Formula; System; Functional; Remark; Result
α-aluminum oxide; complex of a Cl-for-O substitution and a Si-for-Al substitution, charge +1, spin 1/2, about C1 symmetry, nucleus: O with 1 Si at 1.68 Å and 3 Al at 1.88 to 2.12 Å, 1.68 Å from the atom with the most spin; DFT-HSE06; this charge is never the stable one; "¹⁷O principal hyperfine coupling constant (smallest in magnitude) -85.2 MHz; oxygen-17 hyperfine interaction tensor eigenvalue with the middle absolute value -86.0 MHz; ¹⁷O A-tensor eigenvalue of largest magnitude -111 MHz; core spin-polarisation contribution to A_iso(¹⁷O) 4.95 MHz"
hydroxylated β-Ga2O3(010), with 5.8 terminal OH and 5.8 bridging OH per nm²; "reaction O-GaEt2* + O3 → O-GaEt(CH2CH2-OOOH)* (oxidant's insertion; following O-H* + GaEt3 → O-GaEt2* + C2H6; the grafted Ga is bonded to one O and one OH of the surface), 1.37 nm² cell"; ωB97M-V//r2SCAN+rVV10; "not checked against measurements; a higher saddle may lie on the way; a lower path may exist; an electron probably moves on adsorption; one determinant describes ozone poorly; the surface has already gained unpaired spins"; activation energy from the adsorbed state 1.80 eV
bare bixbyite In2O3(111); "F atom (in F3Si; bonded to Si; one of 3 alike) of reacted SiF4 (split into F3Si (on O) and F (on In)), coverage 0.56 per nm²"; r2SCAN on r2SCAN+rVV10 geometries; other products may be lower; "initial-state Bader charge of F (no core hole) -0.83 e; Bader charge on F in the core-hole state, including the charge of the hole 0.00 e; ΔN_Bader of the adsorbate (core-hole state minus ground state, overestimates charge transfer) 0.13; full span of initial-state F 1s XPS shifts within the set of like atoms (highest − lowest) 0.10 eV"
α-cristobalite SiO2 (101) with a trimethylsiloxy grafting density of 2.4 nm⁻² and a surface OH density of 2.4 nm⁻²; "C atom (in a molecule with no bond to the surface; bonded to 3 H and C; one of 6 alike) of intact adsorbed Mo(NtBu)2(NMe2)2, coverage 0.61 per nm²"; HSE06 ΔSCF on r2SCAN+rVV10 geometries; "its lab check passed, but had no case like this; one of several forms of this termination"; BE(C 1s) relative to E_vac of the surface prior to adsorption (single-line experimental calibration) 289.32 eV
aqueous conversion of [Te(C2HO4)(OH)3] (seesaw, singlet, ligand bound by 1 carboxyl O, protonated at carboxyl O) to [Te(C2O4)(OH)2(H2O)] (square pyramidal, singlet, ligand bound by 2 carboxyl O); "balanced by liquid water; ligand, in any protonation state: oxalate"; LC-ωPBE-D3(BJ)/SMD//B3LYP-D4 with no outer waters; not checked against measurements; standard ΔG at 25 °C 9.5 kJ mol⁻¹
MoCl5 adsorbed on Si(111), with one Cl on each top Si atom; coverage 0.87 per nm², intact; r2SCAN+rVV10; the gap nearly closes, so it's sensitive to the cell and method; "E_def(surface) 0.00 eV; ΔE_def of the adsorbate 0.00 eV; interaction energy of the strained adsorbate and surface in the distortion/interaction analysis -0.37 eV; E_ads,nl (nonlocal dispersion part of the adsorption energy) -0.28 eV; change in vibrational zero-point energy (ZPE) due to adsorption 0.01 eV; highest harmonic ν̃ of the adsorbate 445 cm^-1"
the reaction N2H4* → NH2NH* + H* on Mo(321) precovered with 9.0 CO per nm²; 1.11 nm² cell; harmonic transition-state theory on optB88-vdW//rev-vdW-DF2; "the same calculation in rev-vdW-DF2 missed its lab check on clean surfaces' barriers; the layer rearranges into a lower form than its reference; the layer has a lower arrangement that the search missed; counts from the reactant's rearranged layer; the search may have missed a lower arrangement of the layer"; "log10(k_f/s⁻¹) at 200 °C 1.2; log10(k_f/s⁻¹) at 300 °C 3.3; log10(k_f/s⁻¹) at 400 °C 4.8"
the aqueous oxidation of the Si-Si bond of SiH(SiH3)F-SiH3 (a cluster model of silicon) by peracetic acid with HF; 3 further explicit waters, etchant at 1 mol/L, its parts already together, multistep oxidation; PBE0-D3(BJ)/SMD//B3LYP-D4; this method missed its lab check; "relative Gibbs energy of the pre-reactive complex (25 °C, separated reactants as zero) 28.7 kJ mol⁻¹; relative Gibbs energy of the intermediate adduct (25 °C, separated reactants taken as zero) 37.5 kJ mol⁻¹; relative Gibbs energy of TS2 at 25 °C (forming Si–O, breaking Si–Si and O–O, 3 H transfers, separated reactants = 0) 67.5 kJ mol⁻¹; free energy of the product complex with respect to the isolated reactants at 25 °C -486.1 kJ mol⁻¹"